Calculations on TaWCo₆ (#187) with DFT (PBEsol) yield a ΔEf of -0.21 eV per atom. Calculations on TaMoN (#156) with DFT (PBEsol) yield a ΔEf of -0.59 eV per atom. With DFT (PBE), we obtain for Ag₄In (#68) a ΔEf of 0.07 eV per atom. With revTPSS, we obtain for HfZrGe₂O₈ (#82) (remark: doubtful: it includes the strain energy of another functional's geometry) a ΔEf of -2.59 eV per atom. With PBEsol+D3(BJ), we obtain for Ge₃Si₃N₈ (#146) (remark: doubtful: it includes the strain energy of another functional's geometry) a ΔEf of -0.67 eV per atom. Calculations on Mg₂ZrTiO₆ (#225) with DFT (r2SCAN) (remark: doubtful: it includes the strain energy of another functional's geometry) yield a ΔEf of -2.77 eV per atom. With PET-OMAD-S (machine-learned potential), we obtain for Cd₃Be₃SSe₅ (#156) a ΔEf of -0.61 eV per atom. With DFT (PBEsol), we obtain for CaF2-type NiSi₂ a ΔEf of -0.45 eV per atom. Experiment gives it a formation enthalpy of -86.5 kJ/mol (298 K).